First-principles data

## gas-phase ligand-exchange reaction WF6 + GeH4 → WHF5 + GeH3F
PW6B95-D3(BJ)//ωB97X-D3(BJ) results
remark: not checked against measurements
enthalpy of reaction at 298 K: 116.2 kJ/mol

## gas-phase oxidative addition of H2O to RhH(PF3)3 to form RhH2(OH)(PF3)3
r2SCAN-D4//ωB97X-D3(BJ) results
remark: the same calculation in ωB97M-V missed its lab check on transition metals' reaction enthalpies; a species has a lower, rearranged form
enthalpy of reaction at 298 K: 24.2 kJ/mol

## gas-phase oxidative addition of SiHCl3 to RhCl3 to form RhH(SiCl3)Cl3
ωB97M-V//ωB97X-D3(BJ) results
remark: this method missed its lab check on transition metals' reaction enthalpies; a ground state's spin is unsure; a species has a lower, rearranged form; the bond is only partly broken in the product
enthalpy of reaction at 298 K: -55.1 kJ/mol
Gibbs free energy change for the reaction at 100 °C and 1 bar: 9.1 kJ/mol
Gibbs free energy change for the reaction at 200 °C and 1 bar: 26.7 kJ/mol
Gibbs free energy change for the reaction at 300 °C and 1 bar: 44.1 kJ/mol
Gibbs free energy change for the reaction at 400 °C and 1 bar: 61.3 kJ/mol

## homogeneous gas-phase protolytic reaction between SnCl3F and HF producing SnCl2F2 and HCl
ωB97M-V//ωB97X-D3(BJ) results
enthalpy of reaction at 298 K: 30.9 kJ/mol
Gibbs free energy change for the reaction at 100 °C and 1 bar: 28.1 kJ/mol
Gibbs free energy change for the reaction at 200 °C and 1 bar: 27.3 kJ/mol
Gibbs free energy change for the reaction at 300 °C and 1 bar: 26.4 kJ/mol
Gibbs free energy change for the reaction at 400 °C and 1 bar: 25.6 kJ/mol

## formation of Re(SiCl3)Cl4 from ReCl5 and SiCl2 via gas-phase insertion
PBE0-D3(BJ)//ωB97X-D3(BJ) results
remark: the same calculation in ωB97M-V missed its lab check on transition metals' reaction enthalpies; strong spin-orbit coupling is left out; an atom bridges the metal and another atom in the product
enthalpy of reaction at 298 K: -195.3 kJ/mol

## homogeneous gas-phase protolytic reaction between BCl3 and CH3C(O)OH producing BCl2OC(CH3)(O) and HCl
ωB97M-V//ωB97X-D3(BJ) results
enthalpy of reaction at 298 K: -18.9 kJ/mol
Gibbs free energy change for the reaction at 100 °C and 1 bar: -15.5 kJ/mol
Gibbs free energy change for the reaction at 200 °C and 1 bar: -14.3 kJ/mol
Gibbs free energy change for the reaction at 300 °C and 1 bar: -13.2 kJ/mol
Gibbs free energy change for the reaction at 400 °C and 1 bar: -12.1 kJ/mol

## the gas-phase reaction MoO2(acac)2 + SiH(NH2)3 → MoH(O)2(acac) + Si(NH2)3(OC(CH3)(CHC(O)(CH3))), second reactant: a molecular model of a hydride on nitride; surface modeled: silicon nitride; acac: acetylacetonate
PBE0-D3(BJ)//ωB97X-D3(BJ) results
remark: not checked against measurements
enthalpy of reaction at 298 K: 43.2 kJ/mol

## homogeneous gas-phase protolytic reaction between ZrCl4 and PH3 producing Zr(PH2)Cl3 and HCl
PBE0-D3(BJ)//ωB97X-D3(BJ) results
remark: the same calculation in ωB97M-V missed its lab check on transition metals' reaction enthalpies
enthalpy of reaction at 298 K: 135.2 kJ/mol

## gas-phase ligand-exchange reaction ScH2Cl + SiH4 → ScH3 + SiH3Cl
PW6B95-D3(BJ)//ωB97X-D3(BJ) results
remark: not checked against measurements
enthalpy of reaction at 298 K: 147.4 kJ/mol

## gas-phase ligand-exchange reaction WBr5 + TiCl4 → WBr4Cl + TiBrCl3
PW6B95-D3(BJ)//ωB97X-D3(BJ) results
remark: not checked against measurements; strong spin-orbit coupling is left out
enthalpy of reaction at 298 K: 0.8 kJ/mol

## gas-phase protolysis Mo((CH3)3CN)2Cl2 + HI → Mo((CH3)3CN)2ClI + HCl
r2SCAN-D4//ωB97X-D3(BJ) results
remark: the same calculation in ωB97M-V missed its lab check on transition metals' reaction enthalpies
enthalpy of reaction at 298 K: -3.8 kJ/mol

## homogeneous gas-phase protolytic reaction between RuF5 and HI producing RuF4I and HF
r2SCAN-D4//ωB97X-D3(BJ) results
remark: the same calculation in ωB97M-V missed its lab check on transition metals' reaction enthalpies
enthalpy of reaction at 298 K: -103.5 kJ/mol

## the gas-phase oxidative addition Pt(CH3)2 + SiHCl3 → PtH(SiCl3)(CH3)2
ωB97M-V//ωB97X-D3(BJ) results
remark: this method missed its lab check on transition metals' reaction enthalpies; a species has a lower, rearranged form; the bond is only partly broken in the product
enthalpy of reaction at 298 K: -96.9 kJ/mol
Gibbs free energy change for the reaction at 100 °C and 1 bar: -36.5 kJ/mol
Gibbs free energy change for the reaction at 200 °C and 1 bar: -19.5 kJ/mol
Gibbs free energy change for the reaction at 300 °C and 1 bar: -2.5 kJ/mol
Gibbs free energy change for the reaction at 400 °C and 1 bar: 14.4 kJ/mol

## gas-phase protolysis PtH(CH3)(cod) + H2 → PtH2(cod) + CH4, cod: 1,5-cyclooctadiene
r2SCAN-D4//ωB97X-D3(BJ) results
remark: the same calculation in ωB97M-V missed its lab check on transition metals' reaction enthalpies
enthalpy of reaction at 298 K: -55.4 kJ/mol

## homogeneous gas-phase protolytic reaction between SiCl(CH3)3 and CH3SH producing SiCl(CH3)2(SCH3) and CH4
PW6B95-D3(BJ)//ωB97X-D3(BJ) results
enthalpy of reaction at 298 K: -64.2 kJ/mol

## homogeneous gas-phase protolytic reaction between AlH(CH3)Cl and HCl producing AlHCl2 and CH4
PBE0-D3(BJ)//ωB97X-D3(BJ) results
enthalpy of reaction at 298 K: -151.3 kJ/mol

## gas-phase reaction CH3CH2N(CH3)CH3 → N(CH3)2 + C2H5
optB88-vdW//PBE0-D3(BJ) results
reaction enthalpy at 298 K: 306.8 kJ/mol

## the gas-phase insertion CuI + SiF2 → Cu(SiF2I)
ωB97M-V//ωB97X-D3(BJ) results
remark: this method missed its lab check on transition metals' reaction enthalpies; a species has a lower, rearranged form
enthalpy of reaction at 298 K: -102.0 kJ/mol
Gibbs free energy change for the reaction at 100 °C and 1 bar: -46.8 kJ/mol
Gibbs free energy change for the reaction at 200 °C and 1 bar: -31.7 kJ/mol
Gibbs free energy change for the reaction at 300 °C and 1 bar: -16.8 kJ/mol
Gibbs free energy change for the reaction at 400 °C and 1 bar: -2.0 kJ/mol

## homogeneous gas-phase protolytic reaction between SnCl4 and HBr producing SnBrCl3 and HCl
CCSD(T)//ωB97X-D3(BJ) results
enthalpy of reaction at 298 K: -14.8 kJ/mol

## homogeneous gas-phase protolytic reaction between Si(OCH3)3(OH) and H2O producing Si(OCH3)2(OH)2 and CH3OH
PW6B95-D3(BJ)//ωB97X-D3(BJ) results
enthalpy of reaction at 298 K: 2.3 kJ/mol

## the gas-phase protolysis Pt(CH3)2(cod) + H2O2 → Pt(CH3)(OOH)(cod) + CH4, cod: 1,5-cyclooctadiene
PBE0-D3(BJ)//ωB97X-D3(BJ) results
remark: the same calculation in ωB97M-V missed its lab check on transition metals' reaction enthalpies
enthalpy of reaction at 298 K: -48.5 kJ/mol

## the gas-phase abstraction Rh(Me-amd)(CO)2 + O → Rh(CH3NC(CH2)NCH3)(CO)2 + OH, Me-amd: N,N'-dimethylacetamidinate
PBE0-D3(BJ)//ωB97X-D3(BJ) results
remark: the same calculation in ωB97M-V missed its lab check on transition metals' reaction enthalpies
enthalpy of reaction at 298 K: -35.2 kJ/mol

## homogeneous gas-phase protolytic reaction between GeH2I2 and HI producing GeHI3 and H2
ωB97M-V//ωB97X-D3(BJ) results
enthalpy of reaction at 298 K: -60.1 kJ/mol
Gibbs free energy change for the reaction at 100 °C and 1 bar: -47.5 kJ/mol
Gibbs free energy change for the reaction at 200 °C and 1 bar: -43.9 kJ/mol
Gibbs free energy change for the reaction at 300 °C and 1 bar: -40.5 kJ/mol
Gibbs free energy change for the reaction at 400 °C and 1 bar: -37.1 kJ/mol

## the gas-phase oxidative addition MoCp2 + N2H4 → Mo(NH2)2Cp2
ωB97M-V//ωB97X-D3(BJ) results
remark: this method missed its lab check on transition metals' reaction enthalpies
enthalpy of reaction at 298 K: -151.7 kJ/mol
Gibbs free energy change for the reaction at 100 °C and 1 bar: -81.6 kJ/mol
Gibbs free energy change for the reaction at 200 °C and 1 bar: -63.9 kJ/mol
Gibbs free energy change for the reaction at 300 °C and 1 bar: -46.7 kJ/mol
Gibbs free energy change for the reaction at 400 °C and 1 bar: -29.9 kJ/mol

## gas-phase ligand exchange Hf(N(CH3)2)4 + AlI3 → Hf(N(CH3)2)3I + Al(N(CH3)2)I2
ωB97M-V//ωB97X-D3(BJ) results
remark: not checked against measurements
enthalpy of reaction at 298 K: -70.8 kJ/mol
Gibbs free energy change for the reaction at 100 °C and 1 bar: -68.1 kJ/mol
Gibbs free energy change for the reaction at 200 °C and 1 bar: -68.0 kJ/mol
Gibbs free energy change for the reaction at 300 °C and 1 bar: -68.0 kJ/mol
Gibbs free energy change for the reaction at 400 °C and 1 bar: -68.1 kJ/mol

## the gas-phase oxidative addition Rh(hfac)(CO)2 + N2H4 → Rh(hfac)(NH2)2(CO)2, hfac: hexafluoroacetylacetonate
PBE0-D3(BJ)//ωB97X-D3(BJ) results
remark: the same calculation in ωB97M-V missed its lab check on transition metals' reaction enthalpies; a species has a lower, rearranged form
enthalpy of reaction at 298 K: 34.5 kJ/mol

## gas-phase oxidative addition Ru(dmbd)(CO)2 + CH3OH → RuH(CH3O)(dmbd)(CO)2, dmbd: 2,3-dimethylbutadiene
r2SCAN-D4//ωB97X-D3(BJ) results
remark: the same calculation in ωB97M-V missed its lab check on transition metals' reaction enthalpies; a species has a lower, rearranged form
enthalpy of reaction at 298 K: -11.3 kJ/mol

## homogeneous gas-phase protolytic reaction between ReCl5 and H2O2 producing Re(OOH)Cl4 and HCl
PW6B95-D3(BJ)//ωB97X-D3(BJ) results
remark: the same calculation in ωB97M-V missed its lab check on transition metals' reaction enthalpies; strong spin-orbit coupling is left out
enthalpy of reaction at 298 K: -17.4 kJ/mol

## gas-phase protolysis Pt(MeCp)(CH3)2Cl + HCl → Pt(MeCp)(CH3)Cl2 + CH4
PBE0-D3(BJ)//ωB97X-D3(BJ) results
remark: the same calculation in ωB97M-V missed its lab check on transition metals' reaction enthalpies
enthalpy of reaction at 298 K: -53.5 kJ/mol

## gas-phase oxidative addition of HBr to CuCl to form CuHBrCl
PW6B95-D3(BJ)//ωB97X-D3(BJ) results
remark: the same calculation in ωB97M-V missed its lab check on transition metals' reaction enthalpies; a species has a lower, rearranged form; a species is a high-lying triplet, not what would really form
enthalpy of reaction at 298 K: 145.8 kJ/mol

## gas-phase abstraction Pt(MeCp)(CH3)3 + O → Pt(cyclo[C(CH2)CHCHCHCH])(CH3)3 + OH
ωB97M-V//ωB97X-D3(BJ) results
remark: this method missed its lab check on transition metals' reaction enthalpies
enthalpy of reaction at 298 K: -42.7 kJ/mol
Gibbs free energy change for the reaction at 100 °C and 1 bar: -52.3 kJ/mol
Gibbs free energy change for the reaction at 200 °C and 1 bar: -55.6 kJ/mol
Gibbs free energy change for the reaction at 300 °C and 1 bar: -59.2 kJ/mol
Gibbs free energy change for the reaction at 400 °C and 1 bar: -62.9 kJ/mol

## the gas-phase protolysis MoO2(acac)2 + (CH3)3CNH2 → MoO2((CH3)3CNH)(acac) + Hacac, Hacac: acetylacetone (enol), acac: acetylacetonate
ωB97M-V//ωB97X-D3(BJ) results
remark: this method missed its lab check on transition metals' reaction enthalpies
enthalpy of reaction at 298 K: 60.3 kJ/mol
Gibbs free energy change for the reaction at 100 °C and 1 bar: 53.0 kJ/mol
Gibbs free energy change for the reaction at 200 °C and 1 bar: 51.4 kJ/mol
Gibbs free energy change for the reaction at 300 °C and 1 bar: 50.0 kJ/mol
Gibbs free energy change for the reaction at 400 °C and 1 bar: 48.6 kJ/mol